Calculated properties

CoPt2Pd intermetallic (P4/mmm, No. 123), (110) surface plane, 7.6 Å thin film | r2SCAN | average nearest-neighbour interatomic distance: 2.614 Å | film thickness t from the outermost nuclear positions: 5.911 Å | smallest interatomic separation: 2.561 Å